Simulation summary

Compound & Symmetry & System & Functional & Remark & Result \\
\hline
first transition state in the aqueous cleavage of the Si-O bond of Si(OSiH3)F2-OSiH3 (a cluster model of SiO2) by NH2OH (by its O) & - & 3 further explicit waters, etchant at 1 mol/L, associative path; at this point: Si-O forms & B3LYP-D4/C-PCM & - & Si–O_LG distance (LG: leaving group) 1.602 angstrom; magnitude of the imaginary vibrational frequency 104 cm⁻¹; forming Si–O bond distance 2.383 angstrom; attack angle relative to the bond to the leaving group 80 deg \\
reaction of aqueous OH⁻ with SiH(SiH3)2-Br (a cluster model of Si after halogen etching) that breaks the Si-Br bond & - & 3 additional explicit water molecules, 1 M etchant, direct pathway without adduct formation & ωB97M-V/C-PCM//B3LYP-D4 & this method missed its lab check & G(reactant complex) − G(separated reactants) at 25 °C 36.7 kJ/mol; product-complex free energy at 25 °C, referenced to the free reactants -105.9 kJ/mol \\
bare (0001) face of ruthenium & - & reaction MoCl5 → MoCl4* + Cl* at a full inhibitor layer of 3-hexyne (bound by hexyne → C6H9* + ½ H2; 3.2 per nm²), 1.57 nm² supercell & optB88-vdW//r2SCAN+rVV10 & not checked against measurements; an unconfirmed saddle & transition-state level, with the zero of energy at the separated reactants -0.80 eV; increase in TS energy caused by the inhibitor, relative to the uninhibited surface, each at its best site 4.15 eV \\
gaseous TaCl4(OPh) & - & name: tetrachloro(phenoxo)tantalum & binary-encounter-Bethe (BEB) theory on Hartree-Fock orbitals with an ωB97M-V threshold & not checked against measurements; Hartree-Fock's electronic state may differ from DFT's & peak total electron-impact ionisation cross-section 28.1 Å²; electron energy at which the ionization cross section peaks 76 eV \\
OCH3 adsorbed on bare Cu(111) & - & coverage 1.14 per nm², intact & RPBE & the same calculation in r2SCAN+rVV10 missed its lab check & adsorption energy, negative when adsorption is favourable -1.94 eV \\
Ta-for-Ni substitution at the Σ5 (310)[001] symmetric tilt grain boundary in NiAl of CsCl type & - & on a Ni site at a distance of 1.2 Å from the grain boundary plane, 1 solute atom per 0.78 nm² of boundary & r2SCAN & not checked against measurements & impurity segregation energy with respect to a substitutional lattice site in bulk NiAl (negative if bound) -1.66 eV \\
*AlH2Cl → *AlH2 + *Cl on the Al/Ir-terminated IrAl(110) facet & - & - & harmonic transition-state theory on rev-vdW-DF2 & this method missed its lab check on barriers & log₁₀ of the surface reaction probability per collision from the gas phase at 300 °C 0.0 \\
Ta in place of one Cu atom 1.0 Å below the Al-terminated θ-CuAl2(001) surface & - & - & r2SCAN+rVV10 on rescaled rev-vdW-DF2 geometries & the same calculation in rev-vdW-DF2 missed its lab check on pure metals & substitution energy E_sub (Ta on the Cu site, elemental solid reference states) 1.26 eV \\
fluorinated monoclinic HfO2(-111) surface (18.3 F/nm²) & - & C atom (bonded to 3 H and C) of intact adsorbed EtOH, coverage = 0.76/nm2 & r2SCAN ΔSCF on r2SCAN+rVV10 geometries & not checked against measurements; the surface is metastable, as it has a lower form; a bond of the surface opens & core-level C 1s binding-energy shift (relative to C bonded to 3 H and C in gaseous EtOH) 0.33 eV; initial-state part of the C 1s shift (relative to C bonded to 3 H and C in gaseous EtOH) 1.40 eV; final-state (screening) part of the C 1s shift (relative to C bonded to 3 H and C in gaseous EtOH) -1.07 eV \\
HfO4Zr & Pc, No. 7 & Ti on the Hf site, polar orthorhombic phase, Hf and Zr in alternate (001) planes, charge -1, spin 1/2, about C1 symmetry, nucleus: Hf with 7 O at 2.04 to 2.30 Å, 3.75 Å from the atom with the most spin & HSE06 & - & spin density integrated over the atom's Voronoi cell 0.002 electrons; integrated d spin density inside the atomic PAW sphere 0.001 electrons \\
monoclinic O2Zr & - & C interstitial, charge +2, C1 symmetry, local vibrational mode: the 2nd highest of 3, an asymmetric O-C-O stretch & r2SCAN & its lab check passed, but had no case like this & vibrational frequency in the harmonic approximation 1173 cm⁻¹; harmonic frequency with ¹³C substituted for ¹²C at the defect C atom 1142 cm⁻¹; ¹⁸O-labelled mode wavenumber in the harmonic approximation (label replacing one ¹⁶O at 1.32 Å from the C of the defect) 1158 cm⁻¹ \\
sinoite (N2OSi2) & - & O-on-N antisite defect adjacent to the Si vacancy, minimum-energy configuration at every charge state & HSE06 & the supercell may bias an open shell's anisotropy; not checked against measurements & P_min (q = 0), lowest principal value of the elastic dipole tensor Pij (P > 0 for expansion) -31.6 eV; intermediate eigenvalue of the elastic dipole tensor in charge state 0 (positive for lattice expansion) -4.8 eV; largest principal value of the elastic dipole tensor in charge state 0 (positive for lattice expansion) 4.7 eV \\
layer of atomic H on the Ru/Si-terminated CsCl-type RuSi(110) surface & - & 9.6 H/nm² & r2SCAN+rVV10 on rescaled rev-vdW-DF2 geometries & the same calculation in rev-vdW-DF2 missed its lab check on pure metals & mean adsorption energy per H atom (H taken from gaseous ½ H2, negative if exothermic) -0.23 eV \\
H-terminated Si0.5Ge0.5(100)-(2×1) (one H per dimer atom) & - & C atom (in C5H9N2, which has no bond to the surface; bonded to 3 H and N; one of 2 alike) of reacted 1,3-dimethylimidazol-2-ylidene (turned into C5H9N2 (with H from the slab, with no bond to the surface)), coverage = 0.82/nm2 & r2SCAN on r2SCAN+rVV10 geometries & one random arrangement of the alloy; other products may be lower & ground-state QTAIM charge of C 0.38 e; Bader charge on C in the core-hole state, including the charge of the hole -0.76 e; increase in the adsorbate's Bader electron population with the core hole (an overestimate of the charge transfer) 0.24; initial-state ΔBE(C 1s) range across like atoms (max − min) 0.12 eV \\
W(110) + 3.5 O nm⁻² (terrace) & - & etch step *WO + *O → WO2(g) (the W is an adatom, and takes O from the terrace), 1.13 nm² surface cell & transition-state theory on RPBE//r2SCAN+rVV10 & not checked against measurements; the products lie above the transition state & base-10 logarithm of the rate constant over the barrier, in s⁻¹, at 25 °C 2.6; base-10 logarithm of the rate constant over the barrier, in s⁻¹, at 250 °C 7.1; base-10 logarithm of the rate constant over the barrier, in s⁻¹, at 600 °C 9.5 \\
Si & - & substitutional B adjacent to the Mn interstitial, charge +1, spin 5/2, about C3v symmetry, nucleus: Si with 4 Si at 2.35 to 2.47 Å and 1 Mn at 2.48 Å, 2.48 Å from the atom with the most spin, mean of 3 alike & r2SCAN on HSE06 geometries & - & spin density integrated over the atom's Voronoi cell 0.089 electrons \\
gas-phase elimination of atomic chlorine from RuCl(CO)3⁺ yielding Ru(CO)3⁺ & - & - & ωB97M-V//ωB97X-D3(BJ) & not checked against measurements & energy of dissociation at 0 K 2.77 eV \\
gaseous Ta(SiMe3)F4 & - & name: tetrafluoro(trimethylsilyl)tantalum & ωB97X-D3(BJ) & - & distance between the tantalum and silicon atoms 2.616 angstrom; shortest central atom–ligand distance d(Ta–F) 1.866 angstrom; maximum Ta–F distance (central atom to ligand) 1.884 angstrom; narrowest F–Ta–F angle 91 deg; largest angle subtended at Ta by two F atoms 172 deg; smallest F–Ta–Si bond angle 83 deg \\
low-density amorphous structure of InGaZnO4 at 5.53 grams per cubic centimetre & - & O atom (bonded to 1 In, 1 Ga and 1 Zn; 2.90 Å from the defect) at an O vacancy holding one H (charge +1; as H on metal; the missing O was bonded to 2 In, 1 Ga and 1 Zn; nearest metals Ga at 1.7 Å, Zn at 2.0 Å, In at 2.6 Å, In at 2.9 Å and Ga at 3.2 Å) & LAK on r2SCAN geometries & such values missed their lab check; a learned potential made the glass & NQCC C_Q for ¹⁷O 5.26 MHz \\
Al7InN8 & Cm, No. 8 & B on the N site, ordered alloy, Wyckoff position 2a, neighbors: 4 Al, mean distance 1.94 Å, element-referenced chemical potentials B: -2.55 eV, N: -0.2 eV & r2SCAN with HSE06 band edges & an unsure finite-size correction; not checked against measurements & formation energy (charge +4, Fermi level at VBM) 3.21 eV; formation energy (charge +3, Fermi level at VBM) 4.52 eV \\
atomic oxygen adsorbed as a layer on Si-terminated NbSi2(10-12) & - & surface cell area 1.53 nm² & rev-vdW-DF2 & not checked against measurements; the surface itself rearranges; at best metastable in rev-vdW-DF2; may be far too high, as forms that rebuild the surface were set aside & mean reaction energy per adsorbate for forming the adlayer from O2(g), at 21.5 nm⁻² -3.55 eV \\
a-InGaZnO (In:Ga:Zn = 1:3:2) & - & In atom (with a share of the trapped electrons; neighbours O at 2.07, 2.20, 2.28 and 2.44 Å; nearest metal Ga at 2.57 Å; 2.84 Å from the defect) at interstitial H (charge -1; as a hydroxyl; nearest metals Ga at 2.4 Å, Ga at 2.5 Å, Zn at 2.6 Å, Zn at 2.7 Å and In at 2.8 Å) & HSE06 ΔSCF on r2SCAN geometries & not checked against measurements; a learned potential made the glass; metals trap two of the electrons, and in HSE06 such forms are almost never as stable as charge +1; without the cell's charged background, about 0.2 eV higher per unit of positive charge & In 3d XPS binding energy shift vs. the mean over In atoms in the defect-free film -0.28 eV \\
iPrOH adsorbed on β-Si3N4(0001) with 6.0 F and 6.0 NH per nm² & - & undissociated, 0.67 molecules/nm² & r2SCAN+rVV10 & - & shortest hydrogen bond donated by the adsorbate's O-H group, H···F distance 1.84 angstrom; largest C-O bond length change upon adsorption 0.012 angstrom \\
aqueous cleavage of the Si-O bond of SiF3-OSO2OH (a cluster model of SiO2 in sulfuric acid) by HF2⁻ & - & extra explicit waters: 3, etchant: 1 M, mechanism: associative & ωB97M-V/C-PCM//B3LYP-D4 & this method missed its lab check & G(reactant complex) − G(separated reactants) at 25 °C -61.9 kJ/mol; Gibbs free energy of the first intermediate (adduct) relative to the separated reactants at 25 °C -94.8 kJ/mol; ΔG(separated reactants → transition state 2) for forming the Si–O bond at 25 °C -74.9 kJ/mol; relative Gibbs energy of the adduct INT2 (25 °C, separated reactants as zero) -90.3 kJ/mol; Gibbs free energy of the third transition state (Si–O cleavage with 2 H transfers) relative to the separated reactants at 25 °C -82.6 kJ/mol; product-complex free energy at 25 °C, referenced to the free reactants -124.1 kJ/mol \\